First-principles data

DFT (PBEsol) run on Rh2ZnIn (space group P4/mmm) finished: formation energy = -0.4 eV atom⁻¹
r2SCAN meta-GGA run on AuAgBr6 (space group R-3) finished: formation energy = -0.3 eV atom⁻¹
HSE06 hybrid DFT run on BaRh2Cd (space group R-3m) finished: volume per atom = 25 Å^3/atom
HSE06 hybrid DFT run on SrNiSiN (space group P4/nmm, tetragonal), in the unit cell of SrNiGeN finished: calculated energy band gap = 0.0 eV
optB88-vdW run on In₄CN₂O (space group I-42m, tetragonal) finished: calculated energy band gap = 0.0 eV
r2SCAN+D3(BJ)-ATM run on Si₂CN₄ (space group Aea2, orthorhombic), +2.25% [001]/[100] shear strain finished: calculated E_g^dir = 4.956 eV
PBEsol+D3(BJ) run on Rb₃K₃Hg₃Te₂Se (space group Imm2, orthorhombic) (remark: doubtful) finished: electron effective mass m* = 0.40 mₑ
HSE06 hybrid DFT run on Cu₂ZnCl₄ (space group P-42m, tetragonal) finished: formation energy = -0.9 eV atom⁻¹
DFT-LDA run on MgAuIn (space group F-43m, cubic) finished: elastic modulus C44 = 24.31 GPa, polycrystalline Poisson's ratio ν (Hill average) = 0.370, polycrystalline P-wave velocity = 3.589 km/s, v_t (polycrystal) = 1.631 km/s, Debye temperature from elastic constants = 197.3 K
r2SCAN meta-GGA run on BaSrMgB₂S₆ (space group Cm, monoclinic) finished: formation energy = -1.5 eV atom⁻¹
SevenNet-0 (machine-learned potential) run on CrMo₂Rh₆Pt₃ (space group C2/m, monoclinic) finished: volume per atom = 15 Å^3/atom
MACE-MPA-0 (machine-learned potential) run on MgCdZn₂Se₂S₂ (space group C2, monoclinic), -2.25% biaxial strain parallel to (001) (remark: without LO-TO splitting) finished: highest-frequency Γ mode without LO–TO splitting = 333 cm^-1